Simulation summary

When an In atom (bonded to 6 O at 2.10 to 2.31 Å) in a-InGaZnO₄ (low density, 4.75 g/cc) (melt-quench model no. 6, without defects) is calculated with LAK on r²SCAN geometries (remark: such values missed their lab check, which had only other elements; a learned potential made the glass), the ¹¹⁵In NQCC (C_Q) is -226 MHz.